## LiSc2Ni (space group P4/mmm), on the lattice of MgSc2Ni
PBEsol+DMFT results
max. long-lived d moment (PM state): 0.070 μ_B
largest equal-time local magnetic moment of any d shell: 1.036 μ_B
quasiparticle mass enhancement 1/Z: 1.070

## UReB3 (space group P63/mmc), +2.4% biaxial strain in the (0001) plane
DFT-PBEsol results
remark: without LO-TO splitting
highest optical phonon frequency at Γ: 895 cm⁻¹

## C₄H₁₀F₄GeS₂ (space group P2₁/c)
GW (G0W0@r2SCAN) results
calculated minimum direct energy gap: 7.885 eV

## Ir4CuAuZn6 (space group P2/m)
vdW-DF2 results
electronic density of states near the Fermi level (within about 0.4 eV): 0.264 states/eV per atom

## ludlockite PbFe₄As₁₀O₂₂, +1% biaxial strain in (001), no Poisson relaxation
r2SCAN+rVV10 results
remark: not the ground state
max. atomic spin moment ms: 4.087 μ_B

## Mg₂CdZnSe₄ (space group Cm)
DFT (r2SCAN) results
enthalpy of formation: -1.13 eV/atom

## Sc₂Ge₂O₅ (space group P3̄m1)
hybrid DFT (HSE06) results
calculated minimum direct energy gap: 1.596 eV
median optical transition energy E_med: 5.858 eV

## MgPdAu₆ (space group I4/mmm), under biaxial strain of -1.6% in the (001) plane
DFT-PBEsol results
atomic volume: 16.4 Å^3/atom

## chalcopyrite silver indium telluride, P = 4 GPa
hybrid DFT (HSE06) results
calculated minimum direct energy gap: 1.184 eV
measured: AgInTe2 (I-42d) at ambient pressure: smallest direct gap = 1.12 eV (300 K, absorption)

## Cr₂GaN (space group R3̄m)
MACE-MPA-0 (machine-learned potential) results
compression modulus: 131 GPa

## Fe₂Ni₇ (space group P6̄2m), under biaxial strain of +1.2% in the (101̄0) plane
PBEsol+DMFT results
max. long-lived d moment (PM state): 2.457 μ_B
largest equal-time local magnetic moment of any d shell: 2.714 μ_B

## Ca₂CuF₈ (space group C2/m), +3% biaxial strain in (010), no Poisson relaxation
DFT-PBEsol results
magnetization M: 0.09 Bohr magnetons per atom